Computed values

crystal; space group; system; theory; remark; result; measured
ordered Sn0.125Si0.875C; Pm; -; PBEsol; -; computed energy gap 1.40 eV; -
Au2Pb; Fd-3m; +1.2% biaxial strain in the (110) plane; EAM (force field); -; "strain-induced change in total energy 2.115 meV per atom; mean in-plane normal stress in the tension-positive convention 1.326 GPa"; -
NbVO4; Cmmm; +2% [010] uniaxial strain; PBE; -; volume per atom 11.3 Å³ per atom; -
ε-titanium dihydride; I4/mmm; -; RPBE; doubtful: it includes the strain energy of another functional's geometry; ΔE vs. fluorite phase -1.91 meV per atom; -
ordered K0.5Li0.5BiO3; R3; -; MACE-MPA-0 (machine-learned potential); -; "modulus of rigidity (Hill average) 37.12 GPa; VRH Young's modulus 93.01 GPa; elastic modulus C11 120.7 GPa; elastic modulus C12 42.68 GPa; elastic modulus C13 33.53 GPa; elastic modulus C33 106.2 GPa"; -
AgAs2; Pnnm; -; PBEsol; -; near-Fermi-level density of states (DOS, window half-width ≈ 0.2 eV) 0.264 states/eV per atom; -
InNaClI; P4/mmm; -; PBEsol; -; CBM effective mass 0.18 m_0; -
CrMoO6; Amm2; -; optB88-vdW; -; computed energy gap 1.47 eV; -
MoZrBa2O6; Fm-3m; -3.6% [111] uniaxial strain; PBEsol; -; "near-Fermi-level density of states (DOS, window half-width ≈ 0.2 eV) 0.367 states/eV per atom; spin polarisation near the Fermi level 19.19 %; strain-induced change in total energy 12.71 meV per atom; uniaxial stress (+ tensile, − compressive) -8.009 GPa"; -
Sn3Si3C4Ge2; P3m1; -4.5% uniaxial strain along [1-100]; rev-vdW-DF2; -; "cell length a 3.258 angstrom; unit-cell edge length c 20.67 angstrom; theoretical density 5.380 g/cm^3; mean nearest-neighbor separation 2.108 angstrom; d_min(C–first shell) 1.879 angstrom; longest C bond length in the first coordination shell 2.172 angstrom"; -
magnesia; Fm-3m; +2% (001) biaxial strain; HSE06@PBE; -; computed E_g^dir 6.187 eV; unstrained MgO (magnesia, Fm-3m): band gap = 7.8 eV
ordered Ge0.5Si0.5O2; Cmmm; +1.5% [100] uniaxial strain; GW (G0W0@PBE); -; computed E_g^dir 5.431 eV; -